Calculated properties

AgCuO2 (Pmna, orthorhombic) was studied in MACE-MPA-0 (machine-learned potential), where its energy relative to the Pmmm structure equals 31.92 meV/atom.
Na4H2ClBr (P2/m) (at 6 GPa) was studied in HSE06, where its computed smallest direct gap equals 5.213 eV.
Within PBEsol, SrGa2 (I41/amd, tetragonal) is found to have a resistivity times mean free path, ρλ (along c) of 24.77 10⁻¹⁶ Ω m².
Fe2CoPtNi2 (P4mm, tetragonal) (-2.4% biaxial strain in the (110) plane, other dimensions held) was studied in r2SCAN, where its lowest optical phonon at the zone centre (negative if imaginary) equals -173.6 cm⁻¹.
Within LDA, Ti3C2 (P-3m1, trigonal) is found to have a density of states within about 0.2 eV of the Fermi level of 0.599 states/eV per atom.
Fe6Al3VSi2 (Cmmm, orthorhombic) was studied in MACE-MPA-0 (machine-learned potential), where its transverse speed of sound in a polycrystal equals 4.315 km/s and its elastic Debye temperature equals 637.8 K.
Pt3B2 (R-3c, rhombohedral) was studied in PET-OMAD-S (machine-learned potential), where its shear modulus (Hill average) equals 83.47 GPa, its Young's modulus (Hill average) equals 225.9 GPa, its elastic constant C11 equals 365.2 GPa, its elastic constant C12 equals 216.3 GPa, its elastic constant C13 equals 218.5 GPa and its elastic constant C33 equals 289.8 GPa.
Within LDA, HfPtO4 (I41md, tetragonal) (remark: doubtful: it includes the strain energy of another functional's geometry) is found to have a formation energy of -2.35 eV/atom.